DFT results

When F⁻ attack on a SiH₂(OH)-SnH₃ cluster representing SiGeSn with Si–Sn bond rupture in aqueous medium (direct reaction in 1 M etchant without forming an adduct, 3 extra explicit solvent waters) is calculated with ωB97M-V/C-PCM//B3LYP-D4 (remark: this method missed its lab check), the ΔG of the reactant complex vs. separated reactants (25 °C) is 24.6 kJ/mol, the ΔG‡ of the first step (concerted Si–F formation and Si–Sn cleavage) measured from the separated reactants at 25 °C is 37.6 kJ/mol, the Gibbs free energy of the intermediate (bond cleaved, new group on the central atom) relative to the separated reactants at 25 °C is -25.4 kJ/mol, the G(TS2) − G(separated reactants) for H transfer at 25 °C is 2.4 kJ/mol and the G_rel of the product complex (25 °C, reference: infinitely separated reactants) is -51.7 kJ/mol.
We ran LC-ωPBE-D3(BJ)/SMD//B3LYP-D4 on HF attack on a Si(OH)₃-OSiH₃ cluster representing SiO₂ with Si–O bond rupture in aqueous medium (microsolvated by 6 extra waters, 1 mol/L etchant, associative route) (remark: this method missed its lab check) and found that its ΔG of the reactant complex vs. separated reactants (25 °C) is 21.6 kJ/mol, its Gibbs free energy change at 25 °C from the separated reactants to transition state 1 (Si-F bond-forming step) is 63.4 kJ/mol, its ΔG for forming the first intermediate, an adduct, from the separate reactants at 25 °C is 43.9 kJ/mol, its G(TS2) − G(separated reactants) for H transfer at 25 °C is 44.2 kJ/mol, its Gibbs energy ΔG of the 2nd intermediate (addition complex) relative to the infinitely separated reactants at 25 °C is 45.9 kJ/mol and its G_rel of the product complex (25 °C, reference: infinitely separated reactants) is 18.0 kJ/mol.
When neutral Si–N hydrolysis of Si(NH₂)₂F-NHSiH₃ (Si3N4 cluster model) in water (1 further explicit water, in pure water, associative path) is calculated with LC-ωPBE-D3(BJ)/SMD//B3LYP-D4 (remark: this method missed its lab check), the ΔG of the reactant complex vs. separated reactants (25 °C) is 18.2 kJ/mol, the first transition-state Gibbs energy referenced to infinitely separated reactants (silicon–oxygen bond formation and 2 hydrogen transfers, 25 °C) is 68.7 kJ/mol, the ΔG for forming the first intermediate, an adduct, from the separate reactants at 25 °C is -30.0 kJ/mol, the Gibbs energy ΔG of the 2nd intermediate (addition complex) relative to the infinitely separated reactants at 25 °C is 38.9 kJ/mol, the relative Gibbs energy of intermediate 3 (adduct, 25 °C, separated reactants = 0) is 21.5 kJ/mol and the ΔG(TS4) vs. separated reactants (Si–N cleavage, 25 °C) is 35.2 kJ/mol.
When Si-Cl bond breaking in SiCl₃-Cl (etchant: HF, solvent: water) (microsolvated by 3 extra waters, 1 mol/L etchant, associative route) is calculated with PBE0-D3(BJ)/SMD//B3LYP-D4 (remark: this method missed its lab check), the ΔG of the reactant complex vs. separated reactants (25 °C) is 34.9 kJ/mol, the first transition-state Gibbs energy referenced to infinitely separated reactants (silicon–fluorine bond formation and 2 hydrogen transfers, 25 °C) is 61.9 kJ/mol, the free energy of the adduct intermediate relative to the isolated reactants at 25 °C is 4.3 kJ/mol, the ΔG‡(TS2) with respect to the separated reactants for Si–Cl bond scission at 25 °C is 15.0 kJ/mol and the G_rel of the product complex (25 °C, reference: infinitely separated reactants) is -5.9 kJ/mol.
We ran r2SCAN-D4/SMD//B3LYP-D4 on the aqueous cleavage of the Si-O bond of SiF3-OSi(OSiH3)3 (a cluster model of SiO2) by HF with H3O⁺ (3 further explicit waters, etchant at 1 mol/L, its parts already together, associative path) (remark: this method missed its lab check) and found that its ΔG of the reactant complex vs. separated reactants (25 °C) is 33.0 kJ/mol, its ΔG‡(TS1) vs. separated reactants (Si–F formation + H transfer, 25 °C) is 43.4 kJ/mol, its ΔG for forming the first intermediate, an adduct, from the separate reactants at 25 °C is 28.9 kJ/mol, its G(TS2) − ΣG(isolated reactants) for the Si–O bond-forming step at 25 °C is 41.7 kJ/mol, its Gibbs energy ΔG of the 2nd intermediate (addition complex) relative to the infinitely separated reactants at 25 °C is 34.5 kJ/mol and its relative Gibbs energy of intermediate 3 (adduct, 25 °C, separated reactants = 0) is 26.7 kJ/mol.
We ran PBE0-D3(BJ)/SMD//B3LYP-D4 on HF attack on a Si(CH₃)₃-NHSiH₃ cluster representing SiCN with Si–N bond rupture in aqueous medium (microsolvated by 3 extra waters, 1 mol/L etchant, associative route) (remark: this method missed its lab check) and found that its ΔG of the reactant complex vs. separated reactants (25 °C) is 16.4 kJ/mol, its Gibbs free energy change at 25 °C from the separated reactants to transition state 1 (Si-F bond-forming step) is 48.3 kJ/mol, its free energy of the adduct intermediate relative to the isolated reactants at 25 °C is 12.7 kJ/mol, its ΔG‡(TS2) with respect to the separated reactants for Si–N bond scission at 25 °C is 14.0 kJ/mol and its G_rel of the product complex (25 °C, reference: infinitely separated reactants) is -23.8 kJ/mol.
When the aqueous reaction Si(SiH₃)₃-OH + HF (Si–O cleavage, silicon cluster model) (microsolvated by 3 extra waters, 1 mol/L etchant, associative route) is calculated with LC-ωPBE-D3(BJ)/SMD//B3LYP-D4 (remark: this method missed its lab check), the ΔG of the reactant complex vs. separated reactants (25 °C) is 18.4 kJ/mol, the first transition-state Gibbs energy referenced to infinitely separated reactants (silicon–fluorine bond formation and 2 hydrogen transfers, 25 °C) is 70.9 kJ/mol, the free energy of the adduct intermediate relative to the isolated reactants at 25 °C is 67.9 kJ/mol and the G_rel of the product complex (25 °C, reference: infinitely separated reactants) is 12.0 kJ/mol.
When water-induced Si–Si backbond rupture in an aqueous medium at a Si(100) site modeled as Si(OH)₂-Si on an edge of a Si10 cage with H termination (neat H₂O, direct path not via an adduct, 3 added explicit H₂O) is calculated with ωB97M-V/SMD//B3LYP-D4 (remark: this method missed its lab check), the ΔG of the reactant complex vs. separated reactants (25 °C) is 9.9 kJ/mol, the G_TS1 − ΣG(isolated reactants) at 25 °C (forming Si–O and breaking Si–Si with H transfer) is 66.1 kJ/mol, the Gibbs free energy of the intermediate (bond cleaved, new group on the central atom) relative to the separated reactants at 25 °C is 53.5 kJ/mol, the G_rel of the 2nd TS (2 H transfers, T = 25 °C, zero at isolated reactants) is 61.5 kJ/mol and the G_rel of the product complex (25 °C, reference: infinitely separated reactants) is -83.7 kJ/mol.
We ran ωB97M-V/C-PCM//B3LYP-D4 on H₂SO₄ attack on a Ga(OH)₂(H₂O)-NHGa(OH)₂(H₂O) cluster representing GaN with Ga–N bond rupture in aqueous medium (extra explicit H2O: 3, etchant: 1 mol/L, preassociated, pathway: metal binds incoming ligand first) (remark: this method missed its lab check; includes the metal's uptake of water; the metal may hold too few waters; forms with a further bridge, which can be much lower, were left out) and found that its ΔG of the reactant complex vs. separated reactants (25 °C) is -29.5 kJ/mol, its Gibbs free energy of the intermediate (bond intact, new non-water ligand on the metal) relative to the separated reactants at 25 °C is -76.2 kJ/mol, its ΔG‡(TS2) with respect to the separated reactants for Ga–N bond scission at 25 °C is -19.4 kJ/mol and its G_rel of the product complex (25 °C, reference: infinitely separated reactants) is -79.6 kJ/mol.
When aqueous acid attack by H₃O⁺ on cluster-modeled SiO₂ (Si(OSiH₃)(OH)₂-OSiH₃) with hydrolytic Si-O bond rupture (microsolvated by 3 extra waters, 1 mol/L etchant, associative route) is calculated with ωB97M-V/C-PCM//B3LYP-D4 (remark: this method missed its lab check; probably too high, as the hydronium must stay beside the bond), the ΔG of the reactant complex vs. separated reactants (25 °C) is 34.8 kJ/mol, the Gibbs free energy change at 25 °C from the separated reactants to transition state 1 (Si-O bond-forming step) is 90.3 kJ/mol, the ΔG for forming the first intermediate, an adduct, from the separate reactants at 25 °C is 90.4 kJ/mol, the G(TS2) − G(separated reactants) for H transfer at 25 °C is 90.9 kJ/mol, the Gibbs energy ΔG of the 2nd intermediate (addition complex) relative to the infinitely separated reactants at 25 °C is 80.2 kJ/mol and the ΔG(TS3, Si–O cleavage + H transfer) vs. separated reactants at 25 °C is 87.1 kJ/mol.
When the aqueous cleavage of the Si-O bond of Si(CH3)-O at a corner of the cage Si4O6, whose other corners bear H (a cluster model of a low-k organosilicate) by acid hydrolysis with H3O⁺ (direct reaction in 1 M etchant without forming an adduct, 3 extra explicit solvent waters) is calculated with ωB97M-V/C-PCM//B3LYP-D4 (remark: this method missed its lab check; probably too high, as the hydronium must stay beside the bond), the ΔG of the reactant complex vs. separated reactants (25 °C) is 36.1 kJ/mol, the relative free energy of the TS (Si-O formation, Si-O cleavage and 2 H transfers, separated reactants = 0, 25 °C) is 79.7 kJ/mol and the G_rel of the product complex (25 °C, reference: infinitely separated reactants) is -12.4 kJ/mol.
We ran DLPNO-CCSD(T)/CBS//B3LYP-D4 plus ωB97M-V/SMD solvation on the aqueous cleavage of the Si-N bond of SiH3-NHSiH3 (a cluster model of hydrogen-rich nitride or polysilazane) by OH⁻ (3 further explicit waters, etchant at 1 mol/L, associative path) (remark: this method missed its lab check) and found that its ΔG of the reactant complex vs. separated reactants (25 °C) is 34.3 kJ/mol, its Gibbs free energy change at 25 °C from the separated reactants to transition state 1 (Si-O bond-forming step) is 48.4 kJ/mol, its free energy of the adduct intermediate relative to the isolated reactants at 25 °C is 20.1 kJ/mol, its free-energy change from the separated reactants to the second transition state (Si–N bond scission accompanied by hydrogen transfer) at 25 °C is 45.0 kJ/mol and its G_rel of the product complex (25 °C, reference: infinitely separated reactants) is -30.6 kJ/mol.